Compound & Symmetry & Case & Method & Remark & Result \\
\hline
Sc3Tl & Pm-3m & (100) surface & DFT (r2SCAN) & on the Sc side of (100), with the saddle 0.15 eV below the gas & energy barrier for dissociating gaseous NH$_{3}$ on the surface (r²SCAN) 0.00 eV \\
Mo$_{3}$N$_{2}$ & R-3m & - & DFT (r2SCAN) & - & mass density 9.36 g/cm3; signed distance to the hull of all other phases (positive above) 15 meV per atom; cohesion energy 5.71 eV/atom; electronic DOS g(E$_{F}$) 0.51 per eV per atom \\
Zr$_{2}$GeN & P6$_{3}$/mmc & dilute Cr dopant & DFT (r2SCAN) & - & dissolution energy of chromium 0.60 eV; Cr dissolution enthalpy under solute-saturated conditions 0.66 eV; Cr impurity relaxation volume Ω$_{rel}$ -6.8 Å^3 \\
MoLa$_{2}$N$_{3}$ & Immm & (001) surface & the study of adsorption in BEEF-vdW (on RPBE's structures) & - & σ$_{BEEF}$-vdW(ΔE$_{ads}$(O)) 0.30 eV \\
TiHfPb$_{2}$O$_{6}$ & I4mm & - & hybrid DFT (HSE06) & - & computed lowest direct bandgap 3.89 eV; computed SOC-corrected band gap 3.12 eV; mass density 9.15 g/cm3; signed distance to the hull of all other phases (positive above) 40 meV per atom \\
marcasite-type OsTe$_{2}$ & - & interstitial H atom & the study of a defect (r2SCAN, against HSE06's band edges) & - & ΔE$_{f}$ of the defect at midgap under optimal growth conditions for its formation 1.42 eV \\
Cu$_{15}$Ni$_{2}$Y$_{2}$ & C2/m & - & DFT (r2SCAN) & - & compression modulus 138 GPa \\
Ni$_{16}$V$_{6}$Si$_{7}$ & Fm-3m & (110) surface & DFT (r2SCAN) & - & surface energy γ 2.24 J/m² \\
CoCu$_{2}$O$_{3}$ & Pmmn & - & r2SCAN+U & - & shear modulus G 53 GPa; Young's modulus E 138 GPa \\
ZrSi$_{29}$N$_{40}$ & Pm & - & DFT (r2SCAN) & - & mass density 3.29 g/cm3; signed distance to the hull of all other phases (positive above) 26 meV per atom; cohesion energy 6.03 eV/atom \\
ScAg$_{16}$B$_{15}$Se$_{32}$ & I-4 & (102) surface & DFT (r2SCAN) & - & surface energy γ 0.26 J/m² \\
Nb$_{3}$LaO$_{9}$ & C2/m & interstitial P atom & a hydrogen-like model (on r2SCAN's band mass) & a hydrogen-like estimate & defect donor level below the conduction band edge 0.00 eV \\